Calculations on the Ag_In defect (site 1 of 2) in Ti₂In₅ (space group P4/mbm, No. 127) (1 of 20 replaced) with r2SCAN+SOC yield a N(E) within ~0.4 eV of EF of 0.680 states/eV per atom.

With DFT-LDA, we obtain for YZrSb (space group I4/mmm, No. 139) a N(E) within ~0.4 eV of EF of 0.955 states/eV per atom.